Cd₂BeSeTe₂ (space group P3m1, trigonal) / PBEsol / electron effective mass m*: 0.10 m0
InRbBr₃ (space group Imm2, orthorhombic) / r2SCAN / electron effective mass m*: 1.19 m0
ordered Mg₀.₅Zn₀.₅Se (space group R3̄m, rhombohedral) / WC (remark: doubtful: the gap is so narrow that the bands may be inverted) / electron effective mass m*: 0.21 m0
InAg₂LaO₄ (space group P3̄m1, trigonal) / rev-vdW-DF2 / electron effective mass m*: 0.36 m0
Cs2Mg2Si2O7 (space group P-31m) / PBEsol / electron effective mass m*: 0.38 m0
ordered Al₀.₂₅In₀.₇₅OCl (space group Fmm2, orthorhombic) / HSE06+D3(BJ) / electron effective mass m*: 0.36 m0
InGa2BAs4 (space group Pm) / HSE06 / electron effective mass m*: 0.07 m0
SnIrScMg (space group F4̄3m, cubic) / r2SCAN (remark: doubtful) / electron effective mass m*: 0.30 m0
YLaRbKS₄ (space group P2/m, monoclinic) / r2SCAN (remark: doubtful) / electron effective mass m*: 0.63 m0
TaCu₃SeS₂Te (space group Cm, monoclinic) / r2SCAN (remark: doubtful) / electron effective mass m*: 1.06 m0
GaAlS3 (space group Cmc21) / SCAN+rVV10 / electron effective mass m*: 0.45 m0
In₂Ga₂BN₅ (space group Imm2, orthorhombic) / PBEsol / electron effective mass m*: 0.12 m0